Compound, Space group, System, Method, Remark, Result
FeCoNi, -, "(001) film, about 11 Å thick (on the ordered crystal's own axes), with Cu for the outermost Fe", DFT-PBEsol, -, "near-Fermi-level density of states (DOS, window half-width ≈ 0.2 eV) 0.994 states/eV per atom; spin polarization ratio near the Fermi energy -65.50 %; largest on-site spin moment 2.512 μ_B"
AgCu₂Al, Pmmn, -, HISS, -, "near-Fermi-level density of states (DOS, window half-width ≈ 0.2 eV) 0.262 states/eV per atom"
ScPd7Ga2, I4/mmm, "(100) surface, 4.0 Å film", DFT-HSE06, doubtful, "near-Fermi-level density of states (DOS, window half-width ≈ 0.2 eV) 0.377 states/eV per atom"
MnPd₄Al₅(110) slab, P4/mmm, 8.5 Å film, DFT-r2SCAN, -, "near-Fermi-level density of states (DOS, window half-width ≈ 0.2 eV) 0.397 states/eV per atom; largest on-site spin moment 3.864 μ_B"
Ir₃B₂, Fdd2, -, DFT-PBEsol, -, "near-Fermi-level density of states (DOS, window half-width ≈ 0.2 eV) 0.586 states/eV per atom"
Ta8Mo, I4/mmm, "(101) surface, 12.3 Å film", r2SCAN+rVV10+SOC, doubtful, "near-Fermi-level density of states (DOS, window half-width ≈ 0.2 eV) 1.022 states/eV per atom"
CoSn₄(100) slab, P4/nbm, 6.2 Å film, r2SCAN+SOC, -, "near-Fermi-level density of states (DOS, window half-width ≈ 0.2 eV) 0.260 states/eV per atom; largest on-site spin moment 1.056 μ_B; maximum absolute local orbital moment 0.054 μ_B"
Ba₈Ca(100) slab, I4/mmm, 12.8 Å film, HISS, -, "near-Fermi-level density of states (DOS, window half-width ≈ 0.2 eV) 1.394 states/eV per atom"
ReAl12, Im-3, "(001) surface, 3.7 Å film", DFT-HSE06, -, "near-Fermi-level density of states (DOS, window half-width ≈ 0.2 eV) 0.419 states/eV per atom"
AgCu₂(11-20) slab, P3₁12, 8.4 Å film, r2SCAN+SOC, -, "near-Fermi-level density of states (DOS, window half-width ≈ 0.2 eV) 0.273 states/eV per atom"
MnCo₄Ga₅(110) slab, P4/mmm, 4.0 Å film, DFT-HSE06, -, "near-Fermi-level density of states (DOS, window half-width ≈ 0.2 eV) 0.178 states/eV per atom; spin polarization ratio near the Fermi energy 45.12 %; largest on-site spin moment 4.314 μ_B"
RhAl₆Ge₂(10-10) slab, P-62m, 17.5 Å film, DFT-r2SCAN, -, "near-Fermi-level density of states (DOS, window half-width ≈ 0.2 eV) 0.222 states/eV per atom"
Zr₄NbPd₃, -, "(110) slab, about 7 Å thick", DFT-PBEsol, -, "near-Fermi-level density of states (DOS, window half-width ≈ 0.2 eV) 1.335 states/eV per atom"
Ta₈V, I4/mmm, -, DFT-PBEsol, -, "near-Fermi-level density of states (DOS, window half-width ≈ 0.2 eV) 1.366 states/eV per atom; polycrystalline shear modulus in the Voigt-Reuss-Hill approximation 68.01 GPa; aggregate Young's modulus Y (VRH) 183.8 GPa; elastic stiffness constant C11 291.0 GPa; elastic stiffness constant C12 163.4 GPa; elastic stiffness constant C13 163.9 GPa"
FePt4, R-3m, "(10-11) surface, 9.4 Å film", DFT-PBEsol, -, "near-Fermi-level density of states (DOS, window half-width ≈ 0.2 eV) 1.254 states/eV per atom; spin polarization ratio near the Fermi energy 0.15 %; largest on-site spin moment 3.041 μ_B"
Hf3Ta2S2Se8, Cm, "sheet, 2 layers", DFT (LDA), -, "near-Fermi-level density of states (DOS, window half-width ≈ 0.2 eV) 0.385 states/eV per atom"
NbPt3Al2, P4/mmm, "(101) surface, 5.5 Å film", DFT-r2SCAN, -, "near-Fermi-level density of states (DOS, window half-width ≈ 0.2 eV) 0.477 states/eV per atom"
AgIn5, -, "(110) film, about 9 Å thick, with Ga for the outermost In", DFT-PBEsol, -, "near-Fermi-level density of states (DOS, window half-width ≈ 0.2 eV) 0.409 states/eV per atom"
Ti₄CO₅(100) slab, C2/m, 18.3 Å film, DFT-HSE06, -, "near-Fermi-level density of states (DOS, window half-width ≈ 0.2 eV) 0.185 states/eV per atom"
Pt2GeSn, Pmmn, "(001) surface, 13.7 Å film", DFT-r2SCAN, -, "near-Fermi-level density of states (DOS, window half-width ≈ 0.2 eV) 0.351 states/eV per atom"
MoCr, -, "(010) slab, about 11 Å thick ({110} on the underlying cubic axes), with Ti for the outermost Cr", DFT (LDA), -, "near-Fermi-level density of states (DOS, window half-width ≈ 0.2 eV) 0.880 states/eV per atom"
RhPt, I41/amd, "(110) surface, 8.2 Å film", rev-vdW-DF2, -, "near-Fermi-level density of states (DOS, window half-width ≈ 0.2 eV) 1.979 states/eV per atom"
VPd₃Cu₂, P4/mmm, -, DFT-r2SCAN, -, "near-Fermi-level density of states (DOS, window half-width ≈ 0.2 eV) 0.762 states/eV per atom"
ZrTi₃V₂C₆(100) slab, C2/m, 13.7 Å film, DFT-HSE06, -, "near-Fermi-level density of states (DOS, window half-width ≈ 0.2 eV) 0.247 states/eV per atom"